{"compound": "reaction CFClBr2(g) → CFClBr(g) + Br(g)", "method": "ωB97M-V//ωB97X-D3(BJ)", "remark": "not checked against measurements", "0 K bond dissociation energy [eV]": 2.48}
{"compound": "gas-phase dissociation Al(allyl)Me2 → AlMe2 + allyl", "method": "B2GP-PLYP-D3(BJ)//ωB97X-D3(BJ)", "remark": "not checked against measurements", "0 K bond dissociation energy [eV]": 2.89}
{"compound": "reaction SiHBrI(g) → SiHBr(g) + I(g)", "method": "ωB97M-V//ωB97X-D3(BJ)", "remark": "not checked against measurements", "0 K bond dissociation energy [eV]": 1.71}
{"compound": "reaction BF(OH2)(g) → B(OH2)(g) + F(g)", "method": "PBE0-D3(BJ)//ωB97X-D3(BJ)", "remark": "not checked against measurements; the neutral has a lower form", "0 K bond dissociation energy [eV]": 7.38}
{"compound": "the gas-phase dissociation RhCp(C2Me2)(CO) → RhCp(C2Me2) + CO", "system": "C2Me2: 2-butyne", "method": "ωB97M-V//ωB97X-D3(BJ)", "remark": "not checked against measurements", "0 K bond dissociation energy [eV]": 1.15}
{"compound": "the gas-phase dissociation SF5Br → SF4Br + F", "method": "ωB97M-V//ωB97X-D3(BJ)", "remark": "not checked against measurements; a species has a lower, rearranged form", "0 K bond dissociation energy [eV]": 4.30}
{"compound": "the gas-phase dissociation SiMe2F → SiMe2 + F", "method": "r²SCAN-D4//ωB97X-D3(BJ)", "remark": "not checked against measurements", "0 K bond dissociation energy [eV]": 5.78}
{"compound": "the gas-phase dissociation CFCl → CF + Cl", "method": "PBE0-D3(BJ)//ωB97X-D3(BJ)", "remark": "not checked against measurements", "0 K bond dissociation energy [eV]": 3.46}
{"compound": "reaction SiHFBr(g) → SiHF(g) + Br(g)", "method": "PBE0-D3(BJ)//ωB97X-D3(BJ)", "remark": "not checked against measurements", "0 K bond dissociation energy [eV]": 2.89}
{"compound": "gas-phase dissociation Hacac → CH3CCHC(O)CH3 + OH", "system": "parent molecule: acetylacetone (enol)", "method": "r²SCAN-D4//ωB97X-D3(BJ)", "remark": "not checked against measurements", "0 K bond dissociation energy [eV]": 5.02}
{"compound": "the gas-phase dissociation GaHI2 → GaI2 + H", "method": "B2GP-PLYP-D3(BJ)//ωB97X-D3(BJ)", "remark": "not checked against measurements", "0 K bond dissociation energy [eV]": 2.94}
{"compound": "gas-phase dissociation SiMe3(NEt2) → SiMe3 + NEt2", "method": "B2GP-PLYP-D3(BJ)//ωB97X-D3(BJ)", "remark": "not checked against measurements", "0 K bond dissociation energy [eV]": 4.02}